substitutional N at the O site in a-InGaZnO with In:Ga:Zn = 1:1:4, at an O site originally bonded to Ga at 1.84 Å, Zn at 1.99 Å, In at 2.18 Å, Zn at 2.25 Å by HISS (remark: a learned potential made the glass; not checked against measurements, and a related check on crystals missed; a single hole may be bound too weakly; one site in one model) -> effective electron–electron correlation energy U 0.66 eV
the product complex of the gas-phase ligand exchange NbF5 + Al(CH3)2Cl → NbClF4 + Al(CH3)2F, singlet by ωB97X-D3(BJ) -> Nb–F separation for the bond that undergoes scission in the reaction 2.09 Å, bond order (Mayer) of the Nb–F bond broken on going from reactants to products 0.39, Al–Cl separation for the bond that undergoes scission in the reaction 4.86 Å, bond order (Mayer) of the Al–Cl bond broken on going from reactants to products 0.00, separation of the niobium and chlorine atoms between which the reaction forms a bond 2.25 Å, Mayer bond order for the niobium–chlorine bond established in the course of the reaction 1.16
amorphous phase of InGaZnO$_4$ (3 K/ps quench), O atom (bonded to 3 In and 1 Ga; 2.52 Å from the defect) at an O vacancy holding one H (charge -1; as H on metal; the missing O was bonded to 2 In and 1 Ga; nearest metals Ga at 1.7 Å, In at 1.8 Å, In at 2.2 Å, Ga at 3.3 Å and Zn at 3.5 Å) by HSE06 on r²SCAN geometries (remark: such values missed their lab check; a learned potential made the glass; it may ionize in a larger cell; metals trap two of the electrons, and in HSE06 such forms are almost never as stable as charge +1) -> NQCC C_Q for ¹⁷O 4.15 MHz
Ir1 Y3 (Pnma), r2SCAN structure, axes c < a < b by HSE06 + Boltzmann transport with a constant mean free path (remark: the same calculation in r2SCAN missed its lab check; a component's sign depends on the scattering that is assumed) -> ordinary Hall coefficient R$_0$ at 295 K in a weak field parallel to a (negative for electron-like carriers) -2.96 ×10⁻¹⁰ m³/C, ordinary low-field Hall coefficient R$_H$ for B ∥ b at 295 K (negative for electrons) -3.63 ×10⁻¹⁰ m³/C, normal Hall coefficient at 295 K in a weak magnetic field parallel to c (negative for n-type conduction) 1.67 ×10⁻¹⁰ m³/C, ordinary R$_H$ at 295 K (low-field limit, directional average, negative if electron-like) -1.64 ×10⁻¹⁰ m³/C
reaction Al(CH$_3$)$_2$Cl(g) + SiH$_4$(g) → Al(SiH$_3$)(CH$_3$)Cl(g) + CH$_4$(g) by ωB97X-D3(BJ) -> length of the new aluminum–silicon bond in the first reaction product 2.43 Å, Al–Si Mayer bond order in the first product (new bond) 0.93, Hirshfeld charge of Al in the first product 0.48 e, H-C distance (new bond, second product) 1.10 Å, Mayer bond order between the newly bonded H and C atoms in the second product 1.00
hydroxylated monoclinic HfO2(001), with 7.6 bridging OH per nm², Ta atom (in Cl4Ta; bonded to 4 Cl, and to 2 O of the surface) of the adsorbed product of the step O-H* + TaCl5 → O-TaCl4* + HCl, coverage 0.95 per nm² by r²SCAN+rVV10 (remark: the product may have lower forms) -> minimum Ta–Cl bond length 2.30 Å, maximum Ta–Cl bond length 2.47 Å, shortest adsorbate–surface Ta–O distance 1.90 Å, Ta-O bond length to surface (max) 2.02 Å, height z (z = 0 at the top heavy atom of the adsorbate-free surface) 1.5 Å
gas-phase dissociation GeF4(OMe2)⁺ (in loosely held pieces) → GeF3(OMe2) + F⁺ by ωB97M-V//ωB97X-D3(BJ) (remark: not checked against measurements) -> D(0 K) 12.59 eV
amorphous indium gallium zinc oxide with an atomic ratio of In:Ga:Zn = 3:1:2, Ga atom (bonded to 4 O at 1.82 to 1.87 Å) (the higher in coupling of 2 such), defect-free, quenched sample 5 by DFT-r2SCAN (remark: such values missed their lab check; a learned potential made the glass) -> C_Q (e²qQ/h) of ⁷¹Ga 12.1 MHz, EFG tensor asymmetry 0.87
H/Si(110) (H-capped everywhere but the reacting site), band of the symmetric C-H stretch of CH3 bonded to Si (one mode per cell) at the reacting site after the step SiH3CH3(g) → SiH2CH3* + H* (at two bonded surface atoms (bare Si and bare Si)), 1.3 nm² cell by r²SCAN+rVV10 (remark: the product may have lower forms) -> wave number (harmonic) 3021 1/cm, anharmonic frequency (Morse estimate) 2893 1/cm, harmonic frequency with H replaced by D 2169 1/cm
the reaction Si(CH3)(OH)* → SiCH3* + OH* on Ru(0001) by r²SCAN+rVV10//rev-vdW-DF2 (remark: the same calculation in rev-vdW-DF2 missed its lab check) -> reaction barrier measured from the adsorbed reactant 0.74 eV
one Br atom filling a single Si vacancy in the uppermost plane of the Ni/Si-terminated NiSi (010) facet, axes b < a < c, Br relaxes off the site by rev-vdW-DF2 (remark: this method missed its lab check on pure metals) -> energy to replace one silicon atom with bromine, referred to gaseous HBr less half a molecule of H$_2$ and to solid silicon -0.84 eV, segregation energy relative to the equivalent site 5.0 Å below the surface (negative if this site is favored) -3.94 eV
single gas-phase pair of neutral Si and Hg atoms, lowest electronic state found, relative to the separate atoms by scalar-relativistic PBE0 (remark: not checked against measurements) -> interaction energy ΔE$_{int}$ at 0.6 Å 905.7 eV, interaction energy ΔE$_{int}$ at 0.7 Å 542.7 eV, interaction energy ΔE$_{int}$ at 0.8 Å 339.5 eV, interaction energy ΔE$_{int}$ at 0.9 Å 213.0 eV, interaction energy ΔE$_{int}$ at 1 Å 133.7 eV, interaction energy ΔE$_{int}$ at 1.1 Å 84.75 eV
MgCp2 adsorbed on bare α-quartz SiO2(0001), closed by siloxane bridges, coverage 0.70 per nm², intact by r²SCAN+rVV10 -> net QTAIM charge of the adsorbate 0.01 e, adsorbate-induced shift of the vacuum level 0.02 eV
monoclinic zirconium(IV) oxide (P2$_1$/c), interstitial Fe (Fe$_\text{i}$) by DD-RSH-CAM (remark: a lower state may be missing; less sure for a partly filled d or f shell; this method missed its lab check) -> ε(+4/+3) − E$_v$ 1.09 eV, E$_c$ − ε(+4/+3) 5.19 eV, ε(+3/+2) − E$_v$ 1.97 eV, E$_c$ − ε(+3/+2) 4.32 eV, ε(+2/+1) − E$_v$ 4.87 eV, E$_c$ − ε(+2/+1) 1.41 eV
EtOH adsorbed on hydroxylated anatase TiO2(001), with 4.7 terminal OH per nm², coverage 0.78 per nm², intact by ωB97M-V//r²SCAN+rVV10 (remark: not checked against measurements; the real surface's reconstruction is left out) -> E$_{ads}$ (negative for stable adsorption) -0.88 eV
non-polar orthorhombic (Pbcn) HfO2 with Y on 6.25% of the cation sites and compensating vacancies on 1.56% of the O sites, stress-free, one quasi-random Hf30Y2O63 cell by r²SCAN+rVV10 -> shortest edge length of the pseudo-cubic unit cell 4.957 Å, middle pseudocubic lattice parameter 5.201 Å, largest pseudocubic lattice parameter 5.650 Å
HfO$_2$:Sr (Pca2₁, 3.12% cation-site substitution, 1.56% of O sites vacant for charge balance), (111) film at 0% biaxial strain, one quasi-random Hf31SrO63 cell, uniform polarization reversal through the tetragonal structure by DFT-r2SCAN (remark: the same calculation in r2SCAN+rVV10 missed its lab check; the tetragonal structure is distorted; real films switch at far lower fields) -> theoretical intrinsic coercivity from the steepest slope of the polarization-reversal path, forward 19.0 MV/cm, homogeneous-switching coercive field from the path's steepest slope, backward 11.6 MV/cm
clean Mo(110) surface, N atom (bonded to N and O, and to 2 Mo of the surface) of intact adsorbed N2O, coverage 0.89 per nm² by RPBE ΔSCF on r²SCAN+rVV10 geometries (remark: not checked against measurements; at best metastable, as a reacted form is lower) -> core-level N 1s binding-energy shift (relative to N bonded to N and O in gaseous N2O, after adding the adsorbate-free surface's work function) -7.88 eV
amorphous Ga-Zn-O with Ga:Zn = 1:1, Zn atom (bonded to 4 O and 1 H; to 4 O without the defect; 1.91 Å from the defect) at an O vacancy holding one H (charge -1; as H on metal; the missing O was bonded to 2 Ga and 1 Zn; nearest metals Ga at 1.9 Å, Zn at 1.9 Å, Ga at 2.4 Å, Zn at 3.2 Å and Ga at 3.3 Å) by HSE06 on r²SCAN geometries (remark: such values missed their lab check; a learned potential made the glass; metals trap two of the electrons, and in HSE06 such forms are almost never as stable as charge +1) -> nuclear quadrupole coupling constant C_Q of ⁶⁷Zn -24.1 MHz
clean α-Al$_2$O$_3$(0001) surface, C atom (bonded to 2 H, N and C; one of 4 alike) of intact adsorbed Zr(NEtMe)4, coverage 0.73 per nm² by HSE06 ΔSCF on r²SCAN+rVV10 geometries (remark: not checked against measurements) -> core-level C 1s binding-energy shift (relative to C bonded to 2 H, N and C in gaseous Zr(NEtMe)4) -0.21 eV
SiH$_2$ adsorbed on the Si-terminated (10$\bar{1}$1) surface of hexagonal MoSi$_2$ by r²SCAN+rVV10//rev-vdW-DF2 (remark: the same calculation in rev-vdW-DF2 missed its lab check; some starts fell apart, so it may be short-lived) -> energy of formation from SiH$_4$(g) and H$_2$(g) -0.85 eV
wurtzite GaN with Ca on 4.17% of the cation sites and Hf on 4.17% of the cation sites, stress-free, one quasi-random Ga44Ca2Hf2N48 cell by DFT-r2SCAN (remark: not checked against measurements) -> a 3.226 Å, c lattice parameter 5.215 Å
the gas-phase reaction Ge(allyl)2 → Ge(allyl) + allyl by ωB97M-V//PBE0-D3(BJ) (remark: not checked against measurements) -> bond strength as the dissociation enthalpy at T = 298 K 201.0 kJ mol⁻¹, reaction Gibbs energy, Δ$_r$G, at T = 298 K and p = 1 bar 149 kJ mol⁻¹, reaction Gibbs energy, Δ$_r$G, at T = 500 K and p = 1 bar 112 kJ mol⁻¹, reaction Gibbs energy, Δ$_r$G, at T = 700 K and p = 1 bar 76 kJ mol⁻¹
molybdenum monophosphide (P$\bar{6}$m2), freestanding [10$\bar{1}$0]-oriented nanowire, 1.2 nm in diameter,, 44 atoms per repeat, as Mo22P22 by RPBE on rescaled r²SCAN geometries (remark: functionals differ widely on its moments) -> density of states at the Fermi level 0.642 states/(eV atom)
cubic diamond (carbon), substitutional Au (Au$_\text{C}$), in its lowest form at each charge by DFT-HSE06 (remark: the spin is unsure) -> ε(0/-1) − E$_{VBM}$ at ΔV/V = -1.5% (hydrostatic) 3.505 eV, ε(0/-1) − E$_{VBM}$ at ΔV/V = +1.5% (hydrostatic) 3.456 eV, charge transition level ε(0/-1) relative to the VBM at -2% biaxial strain in the (001) plane, most favorable defect orientation 3.226 eV, charge transition level ε(0/-1) relative to the VBM at +2% biaxial strain in the (001) plane, most favorable defect orientation 3.032 eV, Fermi level above E$_V$ at which the stable charge state changes between 0 and -1, for the lowest-energy defect orientation at -1% strain under uniaxial stress along [110] 3.377 eV
gaseous In(O2CH)3, name: tris(formato)indium by ωB97X-D3(BJ) -> stockholder (Hirshfeld) charge on In 0.77 e, Hirshfeld charge on each formato ligand -0.26 e
gas-phase dissociative electron attachment e⁻ + TiEtCl3 → TiEtCl2⁻ (rearranged) + Cl by B2GP-PLYP-D3(BJ)//ωB97X-D3(BJ) (remark: not checked against measurements) -> thermodynamic energy threshold E$_{thr}$ at 0 K 3.01 eV
a free-standing (101) film of 8 cation layers cut from polar orthorhombic (Pca21) Hf0.5Zr0.5O2, polar axis c, Hf and Zr in alternate planes, with 1 × (O replaced by 2 F) on each face per 37 Å² cell by one-shot HSE06 on r²SCAN+rVV10 orbitals and geometries (remark: not checked against measurements; it may have no barrier to the lower form; only metastable; the k-mesh can miss a band edge) -> electron affinity from the bulk CBM at the positive polar surface 2.53 eV, bulk-referenced electron affinity (negative polarization face) 4.39 eV
the gas-phase reaction Bi(OtBu)3 + NH3 → Bi(NH2)(OtBu)2 + tBuOH by ωB97M(2)//PBE0-D3(BJ) (remark: not checked against measurements; the barrier from the reactants' complex may be much higher) -> ΔH‡ (298 K), one step, relative to separated reactants 67.8 kJ mol⁻¹
amorphous In-Zn-O with In:Zn = 1:3, Zn atom (bonded to 4 O; 2.96 Å from the defect) at interstitial H (charge -1; as H on metal; nearest metals Zn at 1.8 Å, Zn at 1.9 Å, In at 2.1 Å, Zn at 2.9 Å and Zn at 3.0 Å) by DFT-r2SCAN (remark: such values missed their lab check; a learned potential made the glass; usually not the lowest form at this charge) -> nuclear quadrupole coupling constant C_Q of ⁶⁷Zn -26.8 MHz, EFG tensor asymmetry 0.11
TiCl$_2$ on Al-terminated Al$_3$Ti(110) by rev-vdW-DF2 (remark: this method missed its lab check) -> formation energy E$_f$ with respect to solid titanium and gaseous HCl and H$_2$ -3.61 eV
CH/W(110), 1.14 nm² cell by rev-vdW-DF2 -> average formation energy per adsorbed species at 14.1 per square nanometre, relative to CH$_4$ and H$_2$ in the gas phase 0.93 eV